According to r²SCAN, SnNbO4 in Cm (remark: without LO-TO splitting) has a highest-frequency Γ mode without LO–TO splitting of 815 cm-1.
At the r²SCAN+rVV10 level, Ca6S5 in C2/m (at 300 K) shows a κ_lat of 12 W m⁻¹ K⁻¹, a κ_L (isotopically pure) of 12 W m⁻¹ K⁻¹, a lattice thermal conductivity κ_L for 100 nm grains of 7.2 W m⁻¹ K⁻¹, a phonon thermal diffusivity D_ph of 7.5 mm²/s, a constant-volume volumetric heat capacity ρc_v of 1.55 MJ/(m³ K) and a mode-heat-capacity-weighted average anharmonic linewidth as a percentage of frequency of 0.62.
At the r²SCAN+U level, tetragonal ZnNi2O4 in No. 88 shows a 1D u_rms(Zn) at 0 K of 0.040 Å, a 1D u_rms(Ni) at 0 K of 0.035 Å and a 1D u_rms(O) at 0 K of 0.051 Å.
At the r²SCAN level, orthorhombic Ca3SnH2 in No. 63 shows a maximum phonon frequency of 1129 cm-1, a highest zone-center longitudinal optical phonon frequency of 1129 cm-1, a DOS-weighted average phonon frequency ω_av of 423 cm-1, a Debye temp. (from avg. phonon frequency) of 811 K, a widest phononic band gap of 620 cm-1 and a zero-point vibrational energy of 78.7 meV atom⁻¹.
At the r²SCAN level, rhombohedral Tl6TeO12 in No. 148 (calculated at 300 K) shows a κ_lat of 2.8 W m⁻¹ K⁻¹, a κ_L (isotopically pure) of 2.8 W m⁻¹ K⁻¹, a lattice thermal conductivity κ_L for 100 nm grains of 1.9 W m⁻¹ K⁻¹, a phonon thermal diffusivity D_ph of 1.1 mm²/s, a constant-volume volumetric heat capacity ρc_v of 2.49 MJ/(m³ K) and a mode-heat-capacity-weighted average anharmonic linewidth as a percentage of frequency of 3.5.
According to r²SCAN+U, CuNiFeF6 in P42nm (at 300 K) has a median free path ℓ of the phonons that carry heat of 7.8 nm, a median speed of heat-carrying phonons of 2.7 km/s and a τ_median of heat-conducting phonons of 2.6 ps.
According to r²SCAN, orthorhombic Sc3ZrN4 in No. 65 has a 1D u_rms(Sc) at 0 K of 0.038 Å, a 1D u_rms(Zr) at 0 K of 0.031 Å and a 1D u_rms(N) at 0 K of 0.051 Å.
According to r²SCAN+rVV10 and r²SCAN, BiSbS3 in C2/m has a mean LO phonon frequency ω_LO of 23 meV.
According to HSE, the Al 2p3/2 core level of GaAl3As4 in P-43m has a core-level-to-VBM binding energy difference of 72.68 eV.
According to r²SCAN+rVV10, SbAs2P in Pm (at 300 K) (remark: metallic, and in good metals electrons carry most of the heat; the lattice part leaves out scattering by electrons, so may be too high) has a κ_lat of 6.8 W m⁻¹ K⁻¹, a κ_L (isotopically pure) of 6.9 W m⁻¹ K⁻¹, a lattice thermal conductivity κ_L for 100 nm grains of 4.8 W m⁻¹ K⁻¹, a phonon thermal diffusivity D_ph of 4.2 mm²/s, a constant-volume volumetric heat capacity ρc_v of 1.63 MJ/(m³ K) and a mode-heat-capacity-weighted average anharmonic linewidth as a percentage of frequency of 0.83.
At the r²SCAN level, orthorhombic KY2CuS4 in No. 63 shows a F_vib(50 K) of 34 meV atom⁻¹, a F_vib(100 K) of 30 meV atom⁻¹, a F_vib(200 K) of 13 meV atom⁻¹, a F_vib(298 K) of -15 meV atom⁻¹, a F_vib(600 K) of -143 meV atom⁻¹ and a F_vib(1000 K) of -372 meV atom⁻¹.
At the r²SCAN level, monoclinic Y(CN2)F in No. 11 shows a c_v at 298 K of 0.591 J/(g K).
At the r²SCAN level, monoclinic Ba3YPtRuO9 in No. 12 (calculated at 600 K) shows a third- to second-order force ratio F_3/F_2 in percent at classical thermal displacements of 22, a percent 4-phonon contribution to τ⁻¹ of heat-carrying phonons of 18 and a wave-like tunneling share of κ_L in percent of 44.
According to r²SCAN, orthorhombic scandium niobate in No. 30 (calculated at 300 K) has a median free path ℓ of the phonons that carry heat of 30 nm, a median speed of heat-carrying phonons of 3.5 km/s and a τ_median of heat-conducting phonons of 7.2 ps.
At the r²SCAN level, orthorhombic CuCoSnS4 in No. 74 shows an RMS atomic displacement (Cu, a axis, 298 K) of 0.097 Å, a √⟨u_b²⟩ of Cu at 298 K of 0.112 Å, a √⟨u_c²⟩ of Cu at 298 K of 0.101 Å, an RMS atomic displacement (Co, a axis, 298 K) of 0.067 Å, a √⟨u_b²⟩ of Co at 298 K of 0.068 Å and a √⟨u_c²⟩ of Co at 298 K of 0.065 Å.
According to r²SCAN, YF3 in P63/m has a position of the strongest infrared absorption band of 287 cm-1, a highest infrared intensity among the vibrational modes of 664 km/mol, a total infrared intensity of 1163 km/mol and a maximum polar-mode LO frequency ω_LO of 483 cm-1.
At the HSE level, orthorhombic GeNF in No. 36 shows an ε_∞ of 3.24, a refr. index of 1.80, a double refraction of 0.265, a sub-bandgap reflectance of 0.082 and an electronic part of the polarisability (α_el) of 3.87 Å³ per formula unit.
At the HSE level, monoclinic Ca2SnO2Se2 in No. 12 shows an ε_∞ of 5.34, a refr. index of 2.31, a double refraction of 0.354, a sub-bandgap reflectance of 0.157 and an electronic part of the polarisability (α_el) of 19.4 Å³ per formula unit.
At the r²SCAN+rVV10 level, monoclinic Cu2SiTe3 in No. 9 shows a maximum phonon frequency of 375 cm-1, a highest zone-center longitudinal optical phonon frequency of 366 cm-1, a DOS-weighted average phonon frequency ω_av of 154 cm-1, a Debye temp. (from avg. phonon frequency) of 295 K, a widest phononic band gap of 79 cm-1 and a zero-point vibrational energy of 28.6 meV atom⁻¹.
According to r²SCAN, tetragonal ordered Mg0.5Cd0.5O in No. 122 (remark: signs depend on the cell's orientation) has an ionic contribution to the clamped EO tensor element r41 of 0.63 pm/V and an ionic contribution to the clamped EO tensor element r63 of 0.56 pm/V.
At the r²SCAN level, monoclinic La2ScAlO6 in No. 14 (calculated at 300 K) shows a third- to second-order force ratio F_3/F_2 in percent at classical thermal displacements of 12, a percent 4-phonon contribution to τ⁻¹ of heat-carrying phonons of 7 and a wave-like tunneling share of κ_L in percent of 12.
At the r²SCAN and r²SCAN+rVV10 level, orthorhombic Rb2AgVS4 in No. 70 shows a static dielectric constant ε_0 of 6.8.
At the r²SCAN level, monoclinic MgTi2O2(PO4)2 in No. 14 (remark: without LO-TO splitting) shows a highest-frequency Γ mode without LO–TO splitting of 1161 cm-1.
According to r²SCAN, K3Sc(PO4)2 in P-3 has an ε_∞ of 2.75, an ionic permittivity of 7.31, a refr. index of 1.66, a double refraction of 0.050, a sub-bandgap reflectance of 0.061 and an electronic part of the polarisability (α_el) of 17.2 Å³ per formula unit.